Simulation summary

## monoclinic Sr2V3O9 (space group P2_1/c, No. 14)
HSE06 results
ε_inf: 3.86
refractive index: 1.96
birefringence δ: 0.042
sub-bandgap reflectance: 0.106
electronic polarizability: 21.6 Å³ per formula unit

## orthorhombic ammonium tetraborohydridoaluminate (space group Fddd, No. 70)
HSE06 results
ε_inf: 2.39
refractive index: 1.55
birefringence δ: 0.067
sub-bandgap reflectance: 0.046
electronic polarizability: 16.4 Å³ per formula unit

## rhombohedral Mg2HfSnO6 (space group R3, No. 146)
HSE06 results
ε_inf: 3.61
refractive index: 1.90
birefringence δ: 0.019
sub-bandgap reflectance: 0.096
electronic polarizability: 12.5 Å³ per formula unit

## monoclinic silicon diphosphate (space group P2_1/c, No. 14)
HSE06 results
ε_inf: 2.87
refractive index: 1.69
birefringence δ: 0.017
sub-bandgap reflectance: 0.066
electronic polarizability: 8.63 Å³ per formula unit